Calculated properties

| Formula | Space group | System | Functional | Result |
|---|---|---|---|---|
| LaMg5Ga2 | Immm | - | r²SCAN | mean atomic volume 22.9 A^3/atom |
| FeGa2S4 | P-3m1 | no spin | LDA | calculated band gap Eg 0.56 eV |